{"compound": "amorphous indium zinc oxide with an atomic In:Zn ratio of 1:1", "system": "H atom (neighbours In at 1.95 Å (which has 5 O), In at 2.07 Å (5 O); nearest O at 2.81 and 2.94 Å) at an O vacancy holding one H (charge -1; as H on metal; the missing O was bonded to 3 In; nearest metals In at 2.1 Å, In at 2.2 Å, In at 2.3 Å, Zn at 3.1 Å and Zn at 3.2 Å)", "method": "HSE06 on r2SCAN geometries", "remark": "such values missed their lab check, which had only other elements; a learned potential made the glass; it may ionize in a larger cell; metals trap two of the electrons, and in HSE06 such forms are almost never as stable as charge +1", "C_Q(²H) [MHz]": 0.052, "quadrupole asymmetry parameter η": 0.08}
{"compound": "amorphous In-Zn oxide (In:Zn = 1:2)", "system": "H atom (neighbours Zn at 1.67 Å (which has 3 O), In at 2.04 Å (5 O); nearest O at 2.61 and 2.73 Å) at an O vacancy holding one H (charge -1; as H on metal; the missing O was bonded to 3 In and 1 Zn; nearest metals In at 2.2 Å, In at 2.2 Å, Zn at 2.3 Å, In at 2.3 Å and In at 3.1 Å)", "method": "DFT (r2SCAN)", "remark": "such values missed their lab check, which had only other elements; a learned potential made the glass; it may ionize in a larger cell; metals trap two of the electrons, and in HSE06 such forms are almost never as stable as charge +1", "C_Q(²H) [MHz]": 0.060, "quadrupole asymmetry parameter η": 0.17}
{"compound": "amorphous gallium zinc oxide with an atomic Ga:Zn ratio of 5:1", "system": "H atom (of a hydroxyl; nearest O at 0.971 and 2.05 Å; its O has Ga at 1.91 Å (which has 5 O), Ga at 1.91 Å (6 O)) at interstitial H (charge +1; as a hydroxyl; nearest metals Ga at 2.3 Å, Ga at 2.4 Å, Ga at 2.7 Å, Ga at 2.9 Å and Ga at 3.1 Å)", "method": "DFT (r2SCAN)", "remark": "such values missed their lab check, which had only other elements; a learned potential made the glass", "C_Q(²H) [MHz]": 0.272, "quadrupole asymmetry parameter η": 0.10}
{"compound": "amorphous indium zinc oxide with an atomic In:Zn ratio of 5:1", "system": "H atom (of a hydroxyl; nearest O at 1.018 and 1.55 Å; its O has In at 2.10 Å (which has 5 O), In at 2.23 Å (5 O), In at 2.36 Å (6 O)) at an O vacancy holding two H (charge +2; as one H on metal and a hydroxyl; the missing O was bonded to 2 In and 1 Zn; nearest metals Zn at 1.9 Å, In at 2.3 Å, In at 2.5 Å, Zn at 2.7 Å and In at 3.4 Å)", "method": "DFT (r2SCAN)", "remark": "such values missed their lab check, which had only other elements; a learned potential made the glass", "C_Q(²H) [MHz]": 0.153, "quadrupole asymmetry parameter η": 0.08}
{"compound": "amorphous indium gallium zinc oxide with an atomic ratio of In:Ga:Zn = 1:3:6", "system": "H atom (neighbours Zn at 1.68 Å (which has 3 O), Ga at 1.90 Å (4 O), Zn at 2.22 Å (4 O); nearest O at 2.42 and 2.46 Å) at an O vacancy with one H 4.0 Å away (charge -1; as H on metal; the missing O was bonded to 2 Ga and 2 Zn; the metals nearest to the vacant site are Ga at 1.3 Å, Zn at 1.8 Å, Zn at 2.0 Å, Zn at 3.1 Å and Ga at 3.6 Å)", "method": "HSE06 on r2SCAN geometries", "remark": "such values missed their lab check, which had only other elements; a learned potential made the glass; metals trap two of the electrons, and in HSE06 such forms are almost never as stable as charge +1; includes a lasting rearrangement of the glass", "C_Q(²H) [MHz]": 0.043, "quadrupole asymmetry parameter η": 0.32}
{"compound": "amorphous indium gallium oxide with an atomic In:Ga ratio of 1:1", "system": "H atom (of a hydroxyl; nearest O at 1.019 and 1.59 Å; its O has In at 2.22 Å (which has 5 O), In at 2.23 Å (5 O), In at 2.23 Å (6 O)) at interstitial H (charge +1; as a hydroxyl; nearest metals Ga at 2.4 Å, In at 2.6 Å, In at 2.6 Å, In at 2.7 Å and In at 2.9 Å)", "method": "LAK on r2SCAN geometries", "remark": "such values missed their lab check, which had only other elements; a learned potential made the glass", "C_Q(²H) [MHz]": 0.145, "quadrupole asymmetry parameter η": 0.02}
{"compound": "amorphous InGaZnO4 quenched at 270 K/ps", "system": "H atom (of a hydroxyl; nearest O at 0.974 and 2.35 Å; its O has Ga at 1.85 Å (which has 4 O), Zn at 2.00 Å (4 O)) at interstitial H (charge +1; as a hydroxyl; nearest metals Ga at 2.4 Å, Zn at 2.5 Å, Ga at 3.2 Å, Ga at 3.3 Å and In at 3.4 Å)", "method": "DFT (r2SCAN)", "remark": "such values missed their lab check, which had only other elements; a learned potential made the glass", "C_Q(²H) [MHz]": 0.273, "quadrupole asymmetry parameter η": 0.05}
{"compound": "amorphous indium gallium zinc oxide with an atomic ratio of In:Ga:Zn = 1:4:1", "system": "H atom (of a hydroxyl; nearest O at 0.999 and 1.68 Å; its O has Ga at 1.93 Å (which has 5 O), Zn at 1.99 Å (3 O), In at 2.45 Å (5 O)) at interstitial H (charge -1; as a hydroxyl; nearest metals Ga at 2.4 Å, Zn at 2.5 Å, Ga at 2.8 Å, In at 2.8 Å and Zn at 3.0 Å)", "method": "HSE06 on r2SCAN geometries", "remark": "such values missed their lab check, which had only other elements; a learned potential made the glass; metals trap two of the electrons, and in HSE06 such forms are almost never as stable as charge +1", "C_Q(²H) [MHz]": 0.197, "quadrupole asymmetry parameter η": 0.07}